Computed values

Calculations on the (100) surface of Sc3P in Pnma (ending in half a plane of Sc over Sc and, on the other side, ending in half a plane of Sc over P) with r²SCAN yield a surface energy γ̄ (mean of top and bottom surfaces) of 1.57 J m-2 and a tensile surface stress averaged over both faces and all in-plane directions of 1.2 N/m. With r²SCAN, we obtain for a (10-11) slab of hexagonal Laves phase Fe2Hf (HfFe-terminated, with Fe beneath and, on the other side, Hf-terminated, with 2 Fe beneath) a surface energy γ̄ (mean of top and bottom surfaces) of 2.68 J m-2 and a tensile surface stress averaged over both faces and all in-plane directions of 1.6 N/m. With r²SCAN, we obtain for a (101) slab of AlGa2Nb in #119 (terminated by half a layer of Ga, with Al beneath and, on the other side, terminated by half a layer of Ga, with Ga and Nb beneath) a surface energy γ̄ (mean of top and bottom surfaces) of 1.74 J m-2 and a tensile surface stress averaged over both faces and all in-plane directions of 1.8 N/m. With r²SCAN, we obtain for the (10-10) surface of Pd25Ge9 in P-3 (ending in 2 Pd over Pd3Ge3 and, on the other side, ending in Pd over Pd and Pd) a surface energy γ̄ (mean of top and bottom surfaces) of 1.41 J m-2 and a tensile surface stress averaged over both faces and all in-plane directions of 2.2 N/m. With r²SCAN, we obtain for the (101) surface of CaAuZnSi2 in I-4m2 (ending in Ca over Au and, on the other side, ending in Zn over Si) a surface energy γ̄ (mean of top and bottom surfaces) of 1.02 J m-2 and a tensile surface stress averaged over both faces and all in-plane directions of 0.6 N/m. With r²SCAN, we obtain for a (10-10) slab of Ir3LaGe2 in #191 (Ge-terminated, with 2 Ir beneath and, on the other side, LaIr-terminated, with Ge beneath) a surface energy γ̄ (mean of top and bottom surfaces) of 1.94 J m-2 and a tensile surface stress averaged over both faces and all in-plane directions of 1.8 N/m. With r²SCAN, we obtain for a (001) slab of pentaniobium trisilicide (Nb5Si3) in #140 (Si-terminated, with 2 Nb beneath and, on the other side, terminated by 2 Nb, with NbSi2 beneath) a surface energy γ̄ (mean of top and bottom surfaces) of 2.76 J m-2 and a tensile surface stress averaged over both faces and all in-plane directions of 0.8 N/m. Calculations on a (100) slab of GaCo4CuS8 in #216 (terminated by half a layer of Cu, with 2 S beneath) with r²SCAN yield a surface energy γ̄ (mean of top and bottom surfaces) of 0.76 J m-2, an ESS − EV (filled surface states) of 0.28 eV, an unoccupied surface-state position below the conduction band edge of 0.13 eV and a tensile surface stress averaged over both faces and all in-plane directions of 0.2 N/m. With r²SCAN, we obtain for a (001) slab of Y6La5Ca in #12 (terminated by 3 Y, with 3 La beneath and, on the other side, CaLa2-terminated, with 3 Y beneath) a surface energy γ̄ (mean of top and bottom surfaces) of 0.93 J m-2 and a tensile surface stress averaged over both faces and all in-plane directions of 0.5 N/m. Calculations on a (100) slab of Cu2Sb-type FeMnAs (FeMnAs-terminated, with FeMnAs beneath) with r²SCAN yield a surface energy γ̄ (mean of top and bottom surfaces) of 1.29 J m-2 and a tensile surface stress averaged over both faces and all in-plane directions of 0.9 N/m. Calculations on a (101) slab of ZrYSb in #139 (terminated by half a layer of Y, with Zr beneath and, on the other side, terminated by half a layer of Y, with Sb beneath) with r2SCAN+rVV10 yield a surface energy γ̄ (mean of top and bottom surfaces) of 1.61 J m-2 and a tensile surface stress averaged over both faces and all in-plane directions of 1.3 N/m. Calculations on a (100) slab of C15 Fe2Gd (Gd-terminated, with 2 Fe beneath and, on the other side, terminated by 2 Fe, with Gd beneath) with r²SCAN yield a surface energy γ̄ (mean of top and bottom surfaces) of 1.59 J m-2 and a tensile surface stress averaged over both faces and all in-plane directions of 0.8 N/m.